Calculated properties

Task: estimate the DFT (PBEsol) result for CoNiIn12 (space group I4/mmm, No. 139) (+0.75% biaxial strain in the (110) plane) (remark: doubtful).
Answer: E_strained − E_unstrained 0.752 meV/atom

Q: What does MACE-MPA-0 (machine-learned potential) give for MnCu4Hg5 (space group P4/mmm, No. 123) (-2.4% biaxial strain in the (001) plane)?
A: The E_strained − E_unstrained is 0.282 meV/atom and the avg. in-plane stress (+ = tension) is -0.128 GPa.

Q: What does CHGNet 0.3.0 (machine-learned potential) give for YWF6 (space group Fm-3m) (+0.5% biaxial strain in the (001) plane)?
A: The E_strained − E_unstrained is 0.760 meV/atom and the avg. in-plane stress (+ = tension) is 1.170 GPa.

Q: What does DFT (PBEsol) give for Rb2TiBrCl5 (space group I4mm) (+1.5% uniaxial strain along [110])?
A: The E_strained − E_unstrained is 0.253 meV/atom and the longitudinal stress in uniaxial tension (+) or compression (−) is 0.201 GPa.

Task: estimate the r2SCAN meta-GGA result for hexagonal La2O2S (-3% uniaxial strain along [1-100]).
Answer: E_strained − E_unstrained 7.115 meV/atom and longitudinal stress in uniaxial tension (+) or compression (−) -3.654 GPa

Q: What does SevenNet-0 (machine-learned potential) give for MoRh6Ga (space group P4/mmm, No. 123) (+2.4% uniaxial strain along [100], other dimensions held)?
A: The E_strained − E_unstrained is 8.008 meV/atom and the longitudinal stress in uniaxial tension (+) or compression (−) is 7.162 GPa.

Task: estimate the SevenNet-0 (machine-learned potential) result for La2Y3LuO9 (space group P3m1, No. 156) (-3.6% uniaxial strain along [0001], other dimensions held).
Answer: E_strained − E_unstrained 9.462 meV/atom and longitudinal stress in uniaxial tension (+) or compression (−) -5.842 GPa

Task: estimate the PET-MAD-S 1.6 (machine-learned potential) result for Ti6O (space group P-31m, No. 162) (-3.6% biaxial strain in the (11-20) plane, other dimensions held).
Answer: E_strained − E_unstrained 38.24 meV/atom and avg. in-plane stress (+ = tension) -11.82 GPa

Q: What does DFT (PBEsol) give for RbCuWO4 (space group I-4) (-3% biaxial strain in the (001) plane)?
A: The E_strained − E_unstrained is 6.724 meV/atom and the avg. in-plane stress (+ = tension) is -1.820 GPa.

Q: What does PET-OMAD-S (machine-learned potential) give for RhAuCu4 (space group Pmmm, No. 47) (-3% biaxial strain in the (001) plane)?
A: The E_strained − E_unstrained is 13.90 meV/atom and the avg. in-plane stress (+ = tension) is -5.851 GPa.

Task: estimate the r2SCAN meta-GGA result for Ta2Co (space group I4/mcm, No. 140) (+0.8% uniaxial strain along [001]).
Answer: E_strained − E_unstrained 1.083 meV/atom and longitudinal stress in uniaxial tension (+) or compression (−) 2.608 GPa

Q: What does GFN1-xTB (tight binding) give for Ga2Al2BAs5 (space group R3m, No. 160) (-3.6% uniaxial strain along [0001], other dimensions held)?
A: The E_strained − E_unstrained is 12.80 meV/atom and the longitudinal stress in uniaxial tension (+) or compression (−) is -5.596 GPa.

Task: estimate the MACE-MPA-0 (machine-learned potential) result for Co2Pt2Cu3 (space group C2/m, No. 12) (+1.5% biaxial strain in the (001) plane).
Answer: E_strained − E_unstrained 5.093 meV/atom and avg. in-plane stress (+ = tension) 4.121 GPa

Q: What does PET-OMat-S (machine-learned potential) give for LaPtGaN (space group P4/nmm) (+1.2% uniaxial strain along [100])?
A: The E_strained − E_unstrained is 0.630 meV/atom and the longitudinal stress in uniaxial tension (+) or compression (−) is 0.901 GPa.

Task: estimate the DFT-LDA result for SeTe (space group C2/m) (+2% biaxial strain in the (001) plane) (remark: doubtful: it relaxed to a cell whose proportions differ from the given one's by over 8%).
Answer: E_strained − E_unstrained 4.415 meV/atom and avg. in-plane stress (+ = tension) 1.109 GPa

Q: What does MACE-MPA-0+D3(BJ) (machine-learned potential) give for Ag2SiO3 (space group P212121, No. 19) (-1.6% uniaxial strain along [010])?
A: The E_strained − E_unstrained is 0.375 meV/atom and the longitudinal stress in uniaxial tension (+) or compression (−) is -0.559 GPa.

Task: estimate the DFT (PBEsol) result for Be2Zn3S5 (space group R3m) (+2.4% uniaxial strain along [0001]).
Answer: E_strained − E_unstrained 4.364 meV/atom and longitudinal stress in uniaxial tension (+) or compression (−) 3.517 GPa

Q: What does PET-OMat-S (machine-learned potential) give for Hf2FeCo6 (space group C2/m) (+2% biaxial strain in the (010) plane)?
A: The E_strained − E_unstrained is 7.737 meV/atom and the avg. in-plane stress (+ = tension) is 4.723 GPa.

Task: estimate the DFT (PBEsol) result for Ni3Ag3Sn2 (space group P4mm, No. 99) (-3.6% biaxial strain in the (001) plane, other dimensions held) (remark: doubtful).
Answer: E_strained − E_unstrained 38.61 meV/atom

Task: estimate the SevenNet-0 (machine-learned potential) result for Ti2Al2C3 (space group C2/m, No. 12) (+6.75% shear strain between [001] and [010]).
Answer: E_strained − E_unstrained 14.84 meV/atom and shear stress τ 6.009 GPa

Task: estimate the SevenNet-0+D3(BJ) (machine-learned potential) result for CIF3 (space group Cmc21, No. 36) (+0.75% biaxial strain in the (010) plane).
Answer: E_strained − E_unstrained 0.106 meV/atom and avg. in-plane stress (+ = tension) 0.102 GPa

Task: estimate the DFT (PBEsol) result for 2H-InAs (+0.8% biaxial strain in the (10-10) plane).
Answer: E_strained − E_unstrained 0.895 meV/atom and avg. in-plane stress (+ = tension) 0.809 GPa

Task: estimate the MACE-MPA-0 (machine-learned potential) result for Ba2CdN2 (space group I4/mmm, No. 139) (+1% uniaxial strain along [110]).
Answer: E_strained − E_unstrained 0.335 meV/atom and longitudinal stress in uniaxial tension (+) or compression (−) 0.437 GPa

Task: estimate the GFN1-xTB (tight binding) result for Ga3Al5PAs7 (space group Pm) (+0.8% uniaxial strain along [001]).
Answer: E_strained − E_unstrained 0.420 meV/atom and longitudinal stress in uniaxial tension (+) or compression (−) 0.751 GPa